{"formula": "the reaction CH3CH(CH3)OH* → CH3C(CH3)OH* + H* on Ir(111)", "xc": "r2SCAN+rVV10//rev-vdW-DF2", "remark": "not checked against measurements", "ΔEr (each adsorbed species calculated separately) [eV]": -0.30}
{"formula": "gas-phase reaction ZnHEt → ZnH2 + C2H4", "xc": "ωB97M(2)//PBE0-D3(BJ)", "remark": "not checked against measurements", "HTS − H_reactants at 298 K, single step [kJ/mol]": 186.5}